Calculations on LiLuTe2 (P3m1) with GGA-PBEsol yield a m_e* of 0.50 m0.

With r²SCAN, we obtain for Mg2Al3InO8 (Cm) a m_e* of 0.45 m0.